DFT results

alpha-quartz SiO₂ [P3₂21], phosphorus–hydrogen defect pair (P_Si–Hᵢ), charge +1, spin 1/2, about C1 symmetry, nucleus: O with 1 P at 1.55 Å and 1 Si at 1.69 Å, 1.55 Å from the atom with the most spin by DD-PBE0 on HSE06 geometries (remark: this charge is never the stable one) → isotropic ¹⁷O HFCC -23.8 MHz, anisotropic ¹⁷O hyperfine coupling constant b (A∥ = a + 2b) -20.5 MHz, C_Q(¹⁷O) -6.74 MHz, net spin within the atom's Voronoi cell 0.104 electrons
SiMe3(NHSiMe3) adsorbed on bare Mo(110), coverage 0.89 per nm², intact by r²SCAN+rVV10 (remark: this method missed its lab check) → adsorption energy E_ads (negative = exothermic) -1.08 eV
bare W(110) slab, HfCl4 adsorbed on a full inhibitor layer of butylphosphonic acid (bound by BuPO3H2 → PC4H10O3* + ½ H2; 5.4 per nm²), 1.48 nm² cell, gas at 10 Pa by transition-state theory on optB88-vdW//r²SCAN+rVV10 (remark: not checked against measurements; the reference layer relaxed to a lower form; with estimated vibrations) → log10(θ) at adsorption-desorption equilibrium for the intact molecule, 250 °C, reactions ignored -7.9
B1 MgO, interstitial carbon atom, neutral, 2 unpaired electrons by DFT-r2SCAN → minimum carbon–oxygen separation r_min 1.30 Å, bond-stretching force constant k between C and its nearest O neighbor 53.0 eV/Å², nearest-neighbor C–Mg distance (3 Mg atoms) 2.05 Å, spring constant along the C–Mg axis for each of the 3 nearest Mg atoms 8.4 eV/Å²
clean Si(001)-(2×1) surface, gain peak (mostly the symmetric Si-H stretch of SiH2 bonded to two Ge) in the infrared difference spectrum (after less before, reacting groups only, field normal to the surface, 20 cm-1 line width) of the step SiH2(g) → SiH2* (at neighbouring atoms of two dimers in one row (bare Ge and bare Ge)), 2.4 nm² cell by r²SCAN+rVV10 (remark: not checked against measurements; this method's intensities are noisy on Si and Ge, and weak ones by twofold or more; the product may have lower forms) → IR intensity gain per cell, expressed as a single line of equal peak height 34 km/mol
CH₃OH* → CH₂OH* + H* on the Si-terminated C54-TiSi₂(111) surface by harmonic transition-state theory on r²SCAN+rVV10//rev-vdW-DF2 (remark: the same calculation in rev-vdW-DF2 missed its lab check on barriers) → log10(k_1/s⁻¹), forward step, T = 200 °C -1.9, log10(k_1/s⁻¹), forward step, T = 300 °C 0.5, log10(k_1/s⁻¹), forward step, T = 400 °C 2.3, base-10 logarithm of the per-site reverse rate constant in s⁻¹ at 300 °C and unit coverages 1.8, log10 of the fraction of gas-phase collisions with the surface that lead to reaction at 300 °C -11.4
bixbyite In₂O₃, tin–vacancy defect pair (Sn_In–V_In), charge -2, on the In site with 6 O at 2.18 Å and the In site with 6 O at 2.13 to 2.23 Å, atom: Sn with 6 O at 2.01 to 2.20 Å, part of the defect by PBEsol ΔSCF on r²SCAN geometries (remark: such values missed their lab check, which had only other elements) → ΔE_B(Sn 3d) relative to Sn_In (q = +1) -1.11 eV
Ir(111) (clean surface), C atom (bonded to H and 2 C; one of 4 alike) of intact adsorbed MgCp2, coverage 0.98 per nm² by r²SCAN+rVV10 (remark: partly dissociated, with a bond stretched by over 18%) → r(C-H) 1.08 Å, lower end of the C–C bond-length range 1.37 Å, largest bonded C–C distance 1.47 Å, height along the surface normal, measured from the adsorbate-free slab's topmost heavy atom 3.0 Å
amorphous Si₃N₄ film surface with NH₂ and NH site densities of 4.3 and 4.3 nm⁻², respectively, reaction butanal → C4H8O* (in which the surface's Si-N bond parts), 1.16 nm² cell by optB88-vdW//r²SCAN+rVV10 (remark: r2SCAN+rVV10 missed its lab check on barriers; its edge-sharing tetrahedra may be unusually reactive; one patch of a glass that a learned potential made; the slab has a lower form) → E_TS − E_IS, with the adsorbed state as initial state (IS) 0.89 eV, apparent barrier (transition state vs. separated reactants) 0.09 eV
bond scission of adsorbed CH₃CH(CH₃)OH that gives CH₃CH(CH₂)OH* and H* on ruthenium (0001) by harmonic transition-state theory on optB88-vdW//rev-vdW-DF2 (remark: the same calculation in rev-vdW-DF2 missed its lab check on barriers) → log10(k_1/s⁻¹), forward step, T = 200 °C 6.0, log10(k_1/s⁻¹), forward step, T = 300 °C 7.1, log10(k_1/s⁻¹), forward step, T = 400 °C 7.9, base-10 logarithm of the per-site reverse rate constant in s⁻¹ at 300 °C and unit coverages 6.3, log10 of the fraction of gas-phase collisions with the surface that lead to reaction at 300 °C -1.3
gaseous Ru(OMe)⁺, quintet, cation of: methoxoruthenium by ωB97X-D3(BJ) → zero-point energy 1.102 eV, highest harmonic vibrational frequency 3173 1/cm
O⁺ fragment ion production via e⁻ + WO₂S → WOS + O⁺ + 2e⁻ in the gas phase by PBE0-D3(BJ)//ωB97X-D3(BJ) (remark: not checked against measurements; a ground state's spin is unsure) → thermodynamic energy threshold E_thr at 0 K 20.13 eV
LaF₃ (0001) surface, reaction La(CH3COO)2* + F* + CH3COOH(g) → La(CH3COO)3* + HF(g) at a top La atom (originally bonded to 9 F), 1.33 nm² cell by RPBE//r²SCAN+rVV10 (remark: not checked against measurements) → energy of reaction for ligand uptake 0.21 eV
polar orthorhombic (Pca2_1) Hf₀.₅Zr₀.₅O₂, Ge on 3.12% of cation sites, uncompensated O vacancies on 3.12% of O sites, stress-free, one quasi-random Zr16Hf15GeO62 cell, uniform polarization reversal with oxygen crossing the cation planes, through Pbcm by DFT-PBEsol (remark: the same calculation in r2SCAN+rVV10 missed its lab check; real films switch at far lower fields) → theoretical intrinsic coercivity from the steepest slope of the polarization-reversal path, forward 14.2 MV/cm, intrinsic coercive field for backward switching, from the steepest slope of the energy path 14.6 MV/cm
ScCoB₄ [Pbam], r2SCAN structure, axes c < a < b by PBEsol + Boltzmann transport with a constant mean free path (remark: not checked against measurements) → transverse orbital magnetoresistance Δρ/ρ at Bλ = 100 T nm (averaged over three axes) 1.5 %, transverse orbital magnetoresistance Δρ/ρ at Bλ = 1000 T nm (averaged over three axes) 43 %, longitudinal Lorentz-force magnetoresistance Δρ/ρ_0 (three-axis mean, B × mean free path = 100 T nm) 0.62 %, longitudinal Lorentz-force magnetoresistance Δρ/ρ_0 (three-axis mean, B × mean free path = 1000 T nm) 15 %
wurtzite Al0.75Sc0.25N with Y on 16.7% of the cation sites, (0001) film at 0% biaxial strain, one quasi-random Al28Sc12Y8N48 cell, uniform polarization reversal through the layered hexagonal structure by DFT-r2SCAN (remark: the same calculation in r2SCAN+rVV10 missed its lab check; real films switch at far lower fields) → theoretical intrinsic coercivity from the steepest slope of the polarization-reversal path, forward 22.7 MV/cm, intrinsic coercive field for backward switching, from the steepest slope of the energy path 23.6 MV/cm